1. Mo replacing Al near the interface of amorphous Al2O3 on a single MoS2 layer, interface 1, depth 2.0 Å into a-Al2O3, 4 oxygen neighbors: HISS (remark: one site in one model; shallow levels aren't counted; includes a wider rearrangement of the stack; the defect moves or rebonds away from this site) stable charge with the Fermi level at the VBM of monolayer MoS2 3 e, stable charge with the Fermi level at the CBM of monolayer MoS2 1 e